LiF(100), reaction Li* + F* + Hdmae(g) → Li(dmae)* + HF(g) (dmae = 2-dimethylaminoethoxide) at a top Li atom (originally bonded to 5 F), 1.18 nm² surface cell
functional: r2SCAN+rVV10
remark: not checked against measurements
reaction energy of the ligand's uptake: 0.67 eV